* La2HfZrPt2 in C2/c, neutral Pt-on-Hf antisite, 24-atom cell: r2SCAN meta-GGA mean outward shift of the defect site's first shell of neighbours 0.239 Å, largest shift of a host atom 0.345 Å
* Al2In2As3Sb in Pmm2, tellurium incorporated on the arsenic sublattice (Te_As) (site 3 of 3), on 1 of 12 sublattice sites: TM calculated widest gap near the Fermi level 0.393 eV, calculated gap between filled and empty levels 0.000 eV
* Ge7Si5C2 in R3m, tin incorporated on the germanium sublattice (Sn_Ge) (site 7 of 7), on 1 of 21 sublattice sites: r2SCAN meta-GGA density of states within about 0.4 eV of the Fermi level 0.075 states/eV per atom
* In5GaP4As2 in Cm: DFT (PBEsol) (remark: doubtful: the gap is so narrow that the bands may be inverted) hole mass (harmonic mean over directions) 0.067 m_e
* RhClI2 in C2/m, sheet, 1 layer: r2SCAN meta-GGA (remark: doubtful: it includes the strain energy of another functional's geometry) energy of formation -0.63 eV/atom
* Al8Cu3Ni3Ir2 in P4mm, neutral vacancy on the copper sublattice (V_Cu) (next to 8 Al, 5 Cu and 1 Ni), 32-site supercell: DFT (PBEsol) density of states within about 0.4 eV of the Fermi level 0.361 states/eV per atom
* TaNbP2 in Pc, neutral Nb interstitial, 32-atom cell, from the pure elements: r2SCAN+rVV10 (remark: doubtful: it includes the strain energy of another functional's geometry) defect formation energy 7.01 eV
* Sn4MgTe5 in R-3m: revTPSS (remark: doubtful: it includes the strain energy of another functional's geometry) energy of formation -0.43 eV/atom
* WSi4C5 in P3m1, gallium incorporated on the silicon sublattice (Ga_Si) (site 2 of 4), on 1 of 16 sublattice sites: DFT (PBEsol) substitution energy 2.14 eV
* LiAuAgPO4 in I-4: PBE0 calculated band gap 2.47 eV
* MgHf4InN2 in P-6m2, (11-20) surface, 4.8 Å film: HSE06 hybrid DFT work function 3.52 eV
* Ti3TaW4 in Cmm2: DFT (PBEsol) (remark: without LO-TO splitting) top optical phonon 245 cm-1
* RuTa2Si2 in C2/m, germanium incorporated on the silicon sublattice (Ge_Si), on 1 of 12 sublattice sites: DFT (PBEsol) substitution energy 0.88 eV
* BiScO3 (001) surface in P21/c, d_slab = 3.8 Å: HISS calculated band gap 5.70 eV
* Ga2TiMg in P4/mmm, aluminum incorporated on the magnesium sublattice (Al_Mg), on 1 of 8 sublattice sites: r2SCAN meta-GGA lattice constant a 4.062 Å, lattice constant c 3.893 Å, mean distance from the doped site to its 12 nearest neighbours 2.806 Å, change in volume per atom -0.734 %
* Nb7BaO9 in P4/mmm: optB88-vdW density of states within about 0.4 eV of the Fermi level 0.287 states/eV per atom
* InAlPSb in P3m1: DFT (PBEsol) bulk modulus 59 GPa
* wolframite-type NbInO4, lanthanum incorporated on the niobium sublattice (La_Nb), on 1 of 4 sublattice sites: DD-r2SCANH calculated widest gap near the Fermi level 3.319 eV, calculated gap between filled and empty levels 0.000 eV, net spin moment of the cell 2 μB, largest spin moment on one atom 0.423 μB
* InSn2AgTe4 in P2/m, neutral tin antisite on the tellurium site (Sn_Te) (next to 1 Ag, 2 In and 3 Sn), 32-site supercell: DFT (PBEsol) density of states within about 0.4 eV of the Fermi level 0.375 states/eV per atom
* Ru2Al3 in I4/mmm, Li substituting for Al (next to 6 Al and 8 Ru), 1 in 15: r2SCAN-L (remark: doubtful: it includes the strain energy of another functional's geometry) substitution energy 2.00 eV
* rhombohedral Bi in R-3m, substitutional silver impurity (Ag_Bi), on 1 of 32 sublattice sites: TM density of states within about 0.4 eV of the Fermi level 0.311 states/eV per atom
* Ni7Ti in Fm-3m, hafnium incorporated on the titanium sublattice (Hf_Ti), on 1 of 4 sublattice sites: PBEsol+DMFT largest lasting moment of a d shell in the paramagnet 0.268 μB, largest instantaneous moment of a d shell 1.620 μB
* Al3CoRhRu in P3m1, silicon incorporated on the aluminum sublattice (Si_Al) (next to 6 Al, 3 Co, 2 Rh and 3 Ru), on 1 of 18 sublattice sites: PET-OMat-S (machine-learned potential) substitution energy -0.01 eV
* Ge3Sb2Se2Te4 in Cm, neutral vacancy on the tellurium sublattice (V_Te) (site 2 of 4), 33-atom cell, chemical potentials of the pure elements: TM (remark: doubtful: it includes the strain energy of another functional's geometry) defect formation energy 1.53 eV
* AgLaGeTe3 in P21/m: DD-RSH-CAM calculated widest gap near the Fermi level 1.407 eV, calculated gap between filled and empty levels 1.407 eV
* Y3CaSi8 in P-4m2, neutral vacancy on the yttrium sublattice (V_Y) (site 2 of 2), 48-site supercell: HSE06 hybrid DFT density of states within about 0.4 eV of the Fermi level 0.291 states/eV per atom
* La3SbO7 in Cmcm, neutral interstitial hydrogen (H_i), 44-site supercell: HSE06 hybrid DFT largest shift of a host atom 0.407 Å
* Ga2Ti2Hf (100) surface in P4/mbm, d_slab = 14.4 Å: SG4 (remark: doubtful: it includes the strain energy of another functional's geometry) surface energy 2.31 J/m2
* BeTl2GeTe4 in I-42m: HSEsol calculated band gap 0.84 eV
* Mo2Co3Si4 in Imm2: DFT-LDA density of states within about 0.4 eV of the Fermi level 0.685 states/eV per atom
* In2MgSr3 (110) surface in P4/mmm, d_slab = 5.7 Å: vdW-DF-cx (remark: doubtful: it includes the strain energy of another functional's geometry) surface energy 0.76 J/m2
* FeMoV6 in P4/mmm: r2SCAN-L density of states within about 0.4 eV of the Fermi level 1.101 states/eV per atom